DFT results

GGA-PBEsol predicts that SiPbN₂F₂ (Cmmm, orthorhombic) (at p = 7.5 GPa) (remark: doubtful) has a shortest distance from Pb to its first shell of neighbours of 1.990 Å and a longest distance from Pb to its first shell of neighbours of 1.990 Å.
GGA-PBEsol gives Pb₂ZnN₂ (I4/mmm, tetragonal) (remark: doubtful) a shortest distance from Pb to its first shell of neighbours of 2.292 Å and a longest distance from Pb to its first shell of neighbours of 2.292 Å.
rev-vdW-DF2 predicts that SnPbBr₄ (P2/m, monoclinic) has a shortest distance from Pb to its first shell of neighbours of 3.054 Å and a longest distance from Pb to its first shell of neighbours of 3.055 Å.
GGA-PBEsol gives GePb3C3Sn (Pm) a shortest distance from Pb to its first shell of neighbours of 2.259 Å and a longest distance from Pb to its first shell of neighbours of 2.581 Å.
r²SCAN gives Pb₇S₆Se (C2/m, monoclinic) a shortest distance from Pb to its first shell of neighbours of 2.979 Å and a longest distance from Pb to its first shell of neighbours of 3.058 Å.